Calculated properties

According to BEEF-vdW on rescaled rev-vdW-DF2 geometries, an adsorbed atomic H layer on the Pd(111) face (10.1 H atoms/nm²) (remark: the same calculation in rev-vdW-DF2 missed its lab check on pure metals) has an average adsorption energy per H atom with respect to ½ H2(g), negative for exothermic adsorption of -0.31 eV.